First-principles data

An O atom (neighbours Ga at 1.85 Å (which has 5 O), In at 2.09 Å (6 O), In at 2.11 Å (5 O); 2.78 Å from the defect) at an O vacancy holding two H (charge 0; as two H on metals; the missing O was bonded to 2 In and 2 Zn; nearest metals Zn at 1.8 Å, Zn at 2.0 Å, In at 2.2 Å, Ga at 3.4 Å and Ga at 3.5 Å) in amorphous InGaZnO4 (cooled at 270 K/ps) was studied in HSE06 on r2SCAN geometries (remark: such values missed their lab check; a learned potential made the glass; includes a lasting rearrangement of the glass), where its ¹⁷O QCC (C_Q) equals 6.20 MHz and its EFG tensor asymmetry equals 0.21.